Crystal & Case & Method & Remark & Result \\
\hline
hcp Ru(0001) / L10 TiAl(101) junction & listed from the bottom up, matched at 4:2 surface cells, strained by up to 2.7%, close-packed rows parallel & r2SCAN & an idealized interface & Ru–TiAl interlayer spacing (Ru bottom, TiAl top) 2.10 Å; smallest Ru–Al spacing between the lower Ru and the upper TiAl 2.61 Å; smallest Ru–Ti spacing between the lower Ru and the upper TiAl 2.62 Å \\
L12 Al3Sc(111) / 7 atomic planes of Ti-terminated rock-salt TiN(111) / L12 Al3Sc(111) junction & listed from the bottom up, matched at 1:4:1 surface cells, strained by up to 2.3%, close-packed rows parallel, the two leads aligned & r2SCAN & an idealized interface & interfacial separation between TiN and the underlying Al$_{3}$Sc 2.32 Å; d$_{min}$(Al-N) between the bottom Al$_{3}$Sc and the TiN 3.81 Å; d$_{min}$(Al-Ti) between the bottom Al$_{3}$Sc and the TiN 2.82 Å; d$_{min}$(Sc-Ti) between the bottom Al$_{3}$Sc and the TiN 3.00 Å \\
Si-terminated fluorite NiSi2(111) / C11b WSi2(110) junction & listed from the bottom up, matched at 4:3 surface cells, strained by up to 1.6%, close-packed rows parallel & r2SCAN & an idealized interface & interlayer spacing (between the lower NiSi2 and the upper WSi2) 2.02 Å; shortest Si-Si distance (between the lower NiSi2 and the upper WSi2) 2.38 Å; minimum distance between Si in the bottom NiSi$_{2}$ layer and W in the top WSi$_{2}$ layer 2.46 Å; minimum distance between Ni in the bottom NiSi$_{2}$ layer and Si in the top WSi$_{2}$ layer 2.33 Å; minimum distance between Ni in the bottom NiSi$_{2}$ layer and W in the top WSi$_{2}$ layer 2.90 Å \\
the bcc Mo(110) / fluorite AuAl2(110) junction & listed from the bottom up, matched at 4:1 surface cells, strained by up to 2.4%, close-packed rows parallel & r2SCAN & an idealized interface & Mo–AuAl$_{2}$ interlayer spacing (Mo bottom, AuAl$_{2}$ top) 2.26 Å; smallest Mo–Al spacing between the lower Mo and the upper AuAl$_{2}$ 2.71 Å; smallest Mo–Au spacing between the lower Mo and the upper AuAl$_{2}$ 2.79 Å \\
Ru(0001)/TiN(111)/Ru(0001) junction with an 3-atomic-plane, N-terminated rock-salt TiN spacer between hcp Ru electrodes & listed from the bottom up, matched at 9:7:9 surface cells, strained by up to 1.6%, each crystal's close-packed rows turned from the last one's by 19° then 19° & r2SCAN & an idealized interface & lower-interface interlayer spacing, Ru–TiN 1.74 Å; minimum Ru-N distance at the interface between the lower Ru and the TiN 2.02 Å; minimum Ru-Ti distance at the interface between the lower Ru and the TiN 2.87 Å \\
hcp Ru(0001) / 7 atomic planes of N-terminated WC-type TaN(0001) / hcp Ru(0001) junction & listed from the bottom up, matched at 16:13:16 surface cells, strained by up to 1.4%, each crystal's close-packed rows turned from the last one's by 14° then 14° & r2SCAN & an idealized interface & interlayer gap between the TaN and the upper Ru 1.80 Å; shortest N-Ru distance across the top TaN/Ru interface 1.98 Å; shortest Ta-Ru distance across the top TaN/Ru interface 2.99 Å \\
Os2Al3-type Ru2Al3(110) / 4 atomic planes of hcp Ru(0001) / Os2Al3-type Ru2Al3(110) junction & listed from the bottom up, matched at 3:15:3 surface cells, strained by up to 2.3%, each crystal's close-packed rows turned from the last one's by 25° then 25° & r2SCAN & an idealized interface & interlayer spacing (between the lower Ru2Al3 and the Ru) 2.29 Å; smallest nearest-neighbour Al–Ru separation between the lower Ru$_{2}$Al$_{3}$ crystal and the ruthenium 2.44 Å; shortest Ru-Ru distance (between the lower Ru2Al3 and the Ru) 2.42 Å \\
fcc Al(111)/CsCl-type NiAl(110) interface & listed from the bottom up, matched at 10:6 surface cells, strained by up to 0.7%, each crystal's close-packed rows turned from the last one's by 19° & r2SCAN & an idealized interface & Al–NiAl interlayer spacing (Al bottom, NiAl top) 2.19 Å; shortest Al-Al distance (between the lower Al and the upper NiAl) 2.63 Å; smallest Al–Ni spacing between the lower Al and the upper NiAl 2.36 Å \\
fcc Rh(111) / 4 atomic planes of CsCl-type RuAl(110) / fcc Rh(111) junction & listed from the bottom up, matched at 10:5:10 surface cells, strained by up to 3.2%, close-packed rows parallel, the two leads aligned & r2SCAN & an idealized interface & interlayer gap between the RuAl and the upper Rh 2.19 Å; shortest Al-Rh distance across the top RuAl/Rh interface 2.54 Å; shortest Ru-Rh distance across the top RuAl/Rh interface 2.55 Å \\
hcp Ru(0001) / one sheet of graphene / fcc Rh(111) junction & listed from the bottom up, matched at 13:16:13 surface cells, strained by up to 0.8%, each crystal's close-packed rows turned from the last one's by 14° then 14°, taking the sheet's zigzag rows & r²SCAN+rVV10 & an idealized interface; a layer is distorted or partly rebuilt & interlayer spacing (between the lower Ru and the graphene) 2.55 Å; shortest Ru-C distance (between the lower Ru and the graphene) 2.19 Å \\
N-terminated rock-salt TaN(111) / C11b MoSi2(110) junction & listed from the bottom up, matched at 7:3 surface cells, strained by up to 2.6%, each crystal's close-packed rows turned from the last one's by 19° & r2SCAN & an idealized interface & interlayer spacing (between the lower TaN and the upper MoSi2) 1.93 Å; minimum distance between N in the bottom TaN layer and Si in the top MoSi$_{2}$ layer 1.83 Å; minimum distance between N in the bottom TaN layer and Mo in the top MoSi$_{2}$ layer 2.21 Å; minimum distance between Ta in the bottom TaN layer and Si in the top MoSi$_{2}$ layer 2.86 Å; minimum distance between Ta in the bottom TaN layer and Mo in the top MoSi$_{2}$ layer 2.86 Å \\
the C54 TiSi2(001) / 4 atomic planes of hcp Ru(0001) / C54 TiSi2(001) junction & listed from the bottom up, matched at 1:3:1 surface cells, strained by up to 1.4%, close-packed rows parallel, with a the shortest axis and c the longest & r2SCAN & an idealized interface & interlayer spacing (between the lower TiSi2 and the Ru) 2.06 Å; smallest nearest-neighbour Si–Ru separation between the lower TiSi$_{2}$ crystal and the ruthenium 2.36 Å; smallest nearest-neighbour Ti–Ru separation between the lower TiSi$_{2}$ crystal and the ruthenium 2.58 Å \\